Simulation summary

At the r2SCAN level, CoMn3AsP3 (Pm) shows a plasma energy of 1.84 eV, an RMS Fermi velocity of 2.72 ×10⁵ m/s, an interconnect figure of merit ρλ of 42.3 ×10⁻¹⁶ Ω m², a lowest Drude plasma frequency of 0.91 eV, a plasma frequency along the direction where it is highest of 2.70 eV and a figure of merit ρλ along the optimal transport axis of 20.3 ×10⁻¹⁶ Ω m².